{"compound": "trigonal ZnS", "space_group": "P3m1, No. 156", "system": "at 300 K", "experiment": "ZnS (sphalerite, F-43m): thermal conductivity 26.6 W/(m K) (single crystal, 273 K)", "method": "r2SCAN", "lattice thermal conductivity [W/(m K)]": 26, "isotopically pure lattice thermal conductivity [W/(m K)]": 29, "lattice thermal conductivity in 100 nm grains [W/(m K)]": 9.1, "lattice thermal diffusivity [mm²/s]": 14, "isochoric heat capacity [MJ/(m³ K)]": 1.91, "heat capacity weighted anharmonic linewidth percent of frequency": 1.8}
{"compound": "monoclinic Ca2Ir2Si", "space_group": "C2/c, No. 15", "method": "r²SCAN + spin-orbit coupling", "remark": "The undoped crystal's own electrons and holes change the coefficient by 10 μV/K or more up to 10²¹ per cm³ at 300 K, up to 10²¹ at 600 K and up to 10²¹ at 900 K, and the second set's often at heavier doping and lower temperature too. Those values, of which some even have their sign reversed, hang on the overlap, and on giving electrons and holes the same relaxation time. HSE06 gives these bands no gap", "undoped Seebeck coefficient with scattering by density of states (300 K) [μV/K]": -11, "undoped Seebeck coefficient with scattering by density of states (600 K) [μV/K]": -13, "undoped Seebeck coefficient with scattering by density of states (900 K) [μV/K]": -13}
{"compound": "CuBeGaSe3", "space_group": "Cm", "method": "r2SCAN", "remark": "signs depend on the cell's orientation", "piezoelectric stress coefficient (e31) [C/m²]": 0.02, "piezoelectric stress coefficient (e32) [C/m²]": 0.12, "piezoelectric stress coefficient (e33) [C/m²]": 0.00, "piezoelectric stress coefficient (e35) [C/m²]": -0.04}
{"compound": "zuktamrurite (FeP2)", "method": "HSE06 + spin-orbit coupling", "undoped Seebeck coefficient with scattering by density of states (900 K) [μV/K]": -2}
{"compound": "CsMnP4O12", "space_group": "P21", "method": "r²SCAN+U and HSE06", "electronic permittivity": 2.58, "ionic permittivity": 3.36, "refractive index": 1.61, "birefringence": 0.051, "reflectance below the gap": 0.054, "electronic polarisability [Å³ per formula unit]": 21.4}
{"compound": "RbUO3", "space_group": "Pm-3m", "method": "r²SCAN+U", "nearest neighbours (U–O) [Å]": 2.17, "nearest neighbours (Rb–O) [Å]": 3.07}
{"compound": "monoclinic PdGeSe3", "space_group": "C2/m, No. 12", "method": "r²SCAN+rVV10", "rms displacement along one axis at 0 K (Pd) [Å]": 0.040, "rms displacement along one axis at 0 K (Ge) [Å]": 0.043, "rms displacement along one axis at 0 K (Se) [Å]": 0.045}
{"compound": "MgFe2PdO6", "space_group": "R3", "method": "r²SCAN+U", "highest phonon frequency [cm-1]": 671, "highest longitudinal phonon frequency at gamma [cm-1]": 640, "mean phonon frequency [cm-1]": 380, "Debye temperature of the mean phonon frequency [K]": 729, "widest phonon gap [cm-1]": 32, "zero point energy [meV/atom]": 70.6}